{"compound": "La8S11", "space_group": "Cmcm", "method": "r2SCAN+rVV10", "mean Bader basin volume (La) [Å³]": 21.7, "mean Bader basin volume (S) [Å³]": 30.5}
{"compound": "Al2InSc8", "space_group": "Immm", "method": "r2SCAN meta-GGA", "mean Bader basin volume (Sc) [Å³]": 16.2, "mean Bader basin volume (In) [Å³]": 42.0, "mean Bader basin volume (Al) [Å³]": 39.2}
{"compound": "SrCa6Mg5", "space_group": "Cmmm", "method": "r2SCAN meta-GGA", "mean Bader basin volume (Sr) [Å³]": 29.2, "mean Bader basin volume (Ca) [Å³]": 19.6, "mean Bader basin volume (Mg) [Å³]": 52.0}
{"compound": "Pt2IrRh5", "space_group": "I4/mmm", "method": "r2SCAN meta-GGA", "mean Bader basin volume (Rh) [Å³]": 13.3, "mean Bader basin volume (Ir) [Å³]": 15.1, "mean Bader basin volume (Pt) [Å³]": 15.8}